crystal; space group; case; theory; distance from the Er atom to its nearest neighbour, Te (charge 0) [Å]; displacement of the Er atom from the lattice site (charge 0) [Å]
BiSbTe3; P2/m, #10; Er(Sb) center, an ordered alloy; DD-RSH-CAM; 3.08; 0.12